Calculated properties

ωB97M-V//r2SCAN+rVV10 with a CCSD(T) cluster correction run on α-cristobalite SiO₂(101) with 4.9 single Si-OH groups per nm², etch step (*O)SiF3 + HF(g) → *OH + SiF4(g) (HF breaking the last Si-O back bond; once the site has reacted with 2 HF), 1.63 nm² cell (remark: not checked against measurements) finished: ΔE_ads before reaction (negative if bound) = -0.60 eV, ΔE_rxn (separated reactants → separated products) = -0.05 eV, E(adsorbed products) − E(separated reactants) = -0.33 eV, desorption energy of the gaseous reaction product = 0.27 eV
r2SCAN+rVV10 run on Si(100)-(2×1), with one Cl on each dimer atom, etch step (*Ge)2(*SiCl)SiCl + Cl(g) → (*Ge)2SiCl2 + *SiCl• (Cl• breaking the Si-Si dimer bond; Ge in place of two of the site's Si neighbours), 1.18 nm² cell (remark: not checked against measurements; without the halogen atom's spin-orbit coupling) finished: ΔE_ads before reaction (negative if bound) = -0.30 eV
HSE06-D3(BJ)//r2SCAN+rVV10 with a ωB97M-V cluster correction run on Si0.5Ge0.5(100)-(2×1), with one H on each dimer atom, etch step (*Ge)(*GeH)(*Si)Si(OH) + H2O(g) → (*Ge)(*Si)Si(OH)2 + *GeH2 (H2O breaking the Si-Ge dimer bond), at the Si that starts bonded to O at 1.66, Si at 2.36, Ge at 2.40 and Ge at 2.46 Å, whose 2.46 Å bond breaks, 1.22 nm² cell (remark: not checked against measurements; one random arrangement of the alloy) finished: ΔE_ads prior to reaction (< 0 when bound) = -0.43 eV, reaction energy from separated reactants to product = -1.12 eV
HSE06-D3(BJ)//r2SCAN+rVV10 run on H-passivated Ge(100)-(2×1), each dimer atom bonded to one H, reaction Ge-H* + SiMe3(NMe2) → Ge-NMe2* + SiHMe3 (ligand's swap with surface hydrogen), 1.28 nm² cell (remark: not checked against measurements) finished: adsorption energy of the reactant before it reacts (negative values mean binding) = -0.56 eV, ΔE_rxn from the separated reactants to the separated products = 0.31 eV, reaction energy excluding product desorption (separated reactants to adsorbed products) = -0.07 eV, energy cost of desorbing the gaseous product from the surface = 0.38 eV